We ran rev-vdW-DF2 on a (102)-oriented surface of Ni2Si (dinickel silicide) [Pnma] (outer planes as cut: Ni/Ni/Ni2/Ni2 at depths of 0.0/0.5/0.9/1.2 Å, axes: 5.0 × 3.7 × 7.0 Å) (remark: not checked against measurements) and found that its work function Φ is 4.8 eV. Experimentally, Ni2Si (Pnma) has a work function of 4.94 eV.
When Al(111) under 1.5% of biaxial tension is calculated with r2SCAN+rVV10, the work function Φ is 4.1 eV.
We ran r2SCAN+rVV10 on Ru(0001) with 25% of its top-layer atoms replaced by Zn (remark: the slab's magnetism may be an artefact; the added element's arrangement is assumed) and found that its work function Φ is 5.0 eV.
When a (001)-oriented surface of Al3Ti (titanium trialuminide) [I4/mmm] (outer planes as cut: AlTi/Al2/AlTi/Al2 at depths of 0.0/2.2/4.3/6.5 Å, axes: 3.8 × 3.8 × 8.6 Å) is calculated with r2SCAN+rVV10//rev-vdW-DF2 (remark: not checked against measurements), the work function Φ is 4.2 eV.